Computed values

formula  space group  functional  remark  highest optical phonon frequency at Γ [cm-1]
rhombohedral CGa₄Cl₆O  R3m, No. 160  rVV10  without LO-TO splitting  2115